{"compound": "Er1 Zn2", "space_group": "Imma", "system": "(121)-oriented surface", "method": "r2SCAN", "work function [eV]": 3.74}
{"compound": "HoCrO4", "space_group": "I41/amd", "method": "r²SCAN+U", "B0 [GPa]": 146}